Computed values

compound & symmetry & case & functional & remark & principal ²⁹Si hyperfine value (smallest in size) [MHz] & principal ²⁹Si hyperfine value (middle in size) [MHz] & principal ²⁹Si hyperfine value (largest in size) [MHz] \\
\hline
sinoite (disilicon dinitride oxide) & - & Si-site Co (CoSi), charge +1, spin 3, about C1 symmetry, nucleus: Si with 1 O at 1.61 Å and 3 N at 1.71 to 1.76 Å, 3.22 Å from the atom with the most spin, mean of 2 alike & HSE & the isotropic part lacks core polarization & 3.12 & 3.99 & 4.34 \\
4H-silicon carbide & - & complex of Si-site Mg and C-site P (MgSi–PC), 4H polytype, charge 0, spin 1/2, on the quasi-cubic site of C and the quasi-cubic site of Si, about Cs symmetry, nucleus: Si with 4 C at 1.87 to 1.91 Å, 1.88 Å from the atom with the most spin & HSE & the isotropic part lacks core polarization & 24.0 & 26.4 & 27.4 \\
diamond cubic silicon & - & complex of a B substitutional and Ni in an interstitial position (B$_{\mathrm{Si}}$–Ni$_{\mathrm{i}}$), charge 0, spin 1/2, about Cs symmetry, nucleus: Si with 4 Si at 2.35 to 2.38 Å, 4.4 Å from the atom with the most spin, mean of 2 alike & HSE & the isotropic part lacks core polarization & -7.31 & -7.67 & -11.2 \\
beta-silicon nitride & P6$_3$/m & complex of Si-site Hf and N-site O (HfSi–ON), charge 0, spin 1/2, on the N site with 3 Si at a mean 1.73 Å, about Cs symmetry, nucleus: Si with 1 O at 1.70 Å and 3 N at 1.70 to 1.75 Å, 2.96 Å from the atom with the most spin & HSE & this charge is never the stable one; the isotropic part lacks core polarization & -10.7 & -11.4 & -13.0 \\
zincblende Si$_{0.5}$Ge$_{0.5}$ & - & Si-site Ni (NiSi), an ordered alloy, charge -1, spin 1/2, about Cs symmetry, nucleus: Si with 4 Ge at 2.40 to 2.42 Å, 3.74 Å from the atom with the most spin, mean of 2 alike & HSE & not the lowest state that a search found; not HSE06's ground state; the isotropic part lacks core polarization & -17.2 & -17.8 & -22.8 \\
alpha-quartz silica & - & complex of Si-site Zr and Cu in an interstitial position (Zr$_{\mathrm{Si}}$–Cu$_{\mathrm{i}}$), charge 0, spin 1/2, about C1 symmetry, nucleus: Si with 4 O at 1.59 to 1.62 Å, 4.74 Å from the atom with the most spin & HSE & this charge is never the stable one; the isotropic part lacks core polarization & -7.10 & -7.19 & -8.34 \\
ZrSiO4 & I41/amd & N on O's site, charge +2, spin 1/2, about C1 symmetry, nucleus: Si with 3 O at 1.59 to 1.60 Å and 1 N at 1.83 Å, 1.83 Å from the atom with the most spin & HSE & a lower, rearranged state exists; the isotropic part lacks core polarization & 22.1 & 22.2 & 22.5 \\
HfSiO$_4$ (hafnium silicate) & I4$_1$/amd & complex of Hf-site Y and H in an interstitial position (Y$_{\mathrm{Hf}}$–H$_{\mathrm{i}}$), charge -1, spin 1/2, about C1 symmetry, nucleus: Si with 4 O at 1.62 to 1.65 Å, 1.87 Å from the atom with the most spin & HSE & this charge is never the stable one; the isotropic part lacks core polarization & 24.6 & 29.5 & 30.0 \\